DFT results

Crystal & Space group & Case & experimental value & Method & Remark & Result \\
\hline
monoclinic K$_{2}$InGaSb$_{2}$ & Cm & - & - & hybrid DFT (HSE06) & - & density 4.039 g/cm³; mean distance to the nearest neighbour 2.989 Å; lattice constant a 11.40 Å; lattice constant b 4.559 Å; lattice constant c 8.120 Å; β of the conventional cell 99.66 ° \\
trigonal Rh$_{5}$Mn & P$\bar{3}$m1 & - & - & rVV10 & - & formation energy 0.0 eV/atom \\
monoclinic Al$_{4}$B$_{2}$N$_{4}$AsP & Cm & - & - & hybrid DFT (HSE06) & - & electron effective mass 0.31 m_e \\
SrO & P63/mmc & - & SrO (rock-salt, Fm-3m): refractive index = 1.87 (at 589 nm) & hybrid DFT (HSE06) & - & onset of strong absorption (10 per μm) 4.889 eV; reflectance at 589 nm 9.602 %; refractive index at 589 nm 1.898; extinction coefficient at 589 nm 0.000; refractive index at 193 nm 2.351; extinction coefficient at 193 nm 0.436 \\
tetragonal cadmium diarsenide (CdAs$_{2}$) & I4$_{1}$22 & (110) biaxial strain, ε = +1% & - & WC & - & calculated smallest direct gap 0.847 eV \\
orthorhombic MgGa$_{2}$SnN$_{4}$ & Pmm2 & - & - & hybrid DFT (HSE06) & - & volume 13 Å³/atom \\
hexagonal Mn$_{5}$Pt & P$\bar{6}$2m & - & - & hybrid DFT (HSE06) & - & density of states within about 0.2 eV of the Fermi level 0.847 states/eV per atom; elastic constant C11 318.6 GPa; elastic constant C12 376.7 GPa; elastic constant C13 230.4 GPa; elastic constant C33 588.1 GPa; elastic constant C44 137.4 GPa \\
orthorhombic MnFe$_{3}$B$_{4}$ & Pmm2 & - & - & PET-OMat-S (machine-learned potential) & - & formation energy -0.4 eV/atom \\
C2Cl4N3P & Cmcm & - & - & HSE06+D3 & - & calculated band gap 5.0 eV \\
tetragonal BaRhIrSn$_{2}$ & P4/nmm & - & - & DFT (r2SCAN) & - & formation energy -0.6 eV/atom \\
VRuCoNi & Pmmm & - & - & DFT (PBEsol) & - & volume 12 Å³/atom \\
tetragonal NiAuIn$_{4}$ & P4/mmm & - & - & PET-OMat-S (machine-learned potential) & - & formation energy -0.2 eV/atom \\
InAlS2 & R-3m & - & - & optB88-vdW & without LO-TO splitting & highest zone-center phonon 378 cm-1 \\
keatite (SiO2) & P43212 & -4.5% uniaxial strain along [110] & - & non-SCC DFTB (tight binding) & - & energy relative to the unstrained cell 5.162 meV/atom; uniaxial stress, positive in tension -2.233 GPa \\
tetragonal SrRh$_{4}$P$_{3}$ & P4/mmm & - & - & DFT (PBEsol) & - & volume 16 Å³/atom \\
Ti4GaC2S & P-6m2 & - & - & DFT (PBEsol) & - & volume 13 Å³/atom \\
tetragonal ScPd$_{6}$Te & P4/mmm & - & - & r2SCAN-L & - & density of states within about 0.2 eV of the Fermi level 0.602 states/eV per atom \\
MnCr2GeSe6 & R3 & - & - & TM & - & density of states within about 0.2 eV of the Fermi level 0.348 states/eV per atom; spin polarisation near the Fermi level 61.90 %; largest spin moment on one atom 3.708 μB \\
BAl2P2As & P3m1 & - & - & TPSS & - & hole mass (harmonic mean over directions) 0.325 m_e \\
monoclinic HfH$_{2}$Se$_{2}$ & C2/m & - & - & DFT (r2SCAN) & doubtful & electron effective mass 0.50 m_e \\
CsVN2 & Fd-3m & - & - & DFT (PBEsol) & - & Poisson's ratio (Hill average) 0.324; longitudinal speed of sound in a polycrystal 5.915 km/s; transverse speed of sound in a polycrystal 3.016 km/s; elastic Debye temperature 385.4 K \\
monoclinic tristrontium tungstate (Sr$_{3}$WO$_{6}$) & C2/m & (010) biaxial strain, ε = +2% & - & hybrid DFT (HSE06) & - & calculated smallest direct gap 4.591 eV; hole mass (harmonic mean over directions) 2.264 m_e; energy relative to the unstrained cell 7.277 meV/atom; mean in-plane stress, positive in tension 3.946 GPa \\
tetragonal Pd$_{4}$Pt$_{4}$Si$_{3}$Ge & I4mm & - & - & DFT (r2SCAN) & - & density of states within about 0.4 eV of the Fermi level 0.208 states/eV per atom \\
trigonal In$_{2}$Al$_{4}$N$_{3}$As$_{3}$ & P3m1 & - & - & rSCAN & - & density of states within about 0.4 eV of the Fermi level 0.070 states/eV per atom \\